Simulation summary

BiSbSe2Te (R3m, no. 160) was studied in LDA, where its formation energy per atom equals -0.20 eV/atom.
Within PBEsol, HgZnSeTe (P3m1, no. 156) is found to have a formation energy per atom of -0.28 eV/atom.
Sn4ZrSe10 (P-3m1) was studied in MACE-MPA-0+D3(BJ) (machine-learned potential), where its formation energy per atom equals -0.60 eV/atom.
Within PBE, Hf3ZrO8 (Cmmm) (remark: doubtful: it includes the strain energy of another functional's geometry) is found to have a formation energy per atom of -3.49 eV/atom.